Crystal & Space group & System & Functional & Remark & Result \\
\hline
tetragonal Ru$_2$V$_2$Ti$_2$ZrHf & P$\bar{4}$m2 & - & r²SCAN+D3(BJ) & - & volume 16.2 Å³ per atom \\
monoclinic Al$_4$AgCo$_2$Ir & C2 & - & DFT-r2SCAN & doubtful: it includes the strain energy of another functional's geometry & energy relative to the R-3m order -6.681 meV/atom \\
NiWO4 & P2/c & +1.5% uniaxial strain along [010] & DFT-r2SCAN & - & net moment 0.33 μB per atom \\
rhombohedral HgPb$_3$Se$_2$Te$_2$ & R$\bar{3}$m & - & DFT-r2SCAN & - & hole mass (harmonic mean over directions) 0.945 m_e \\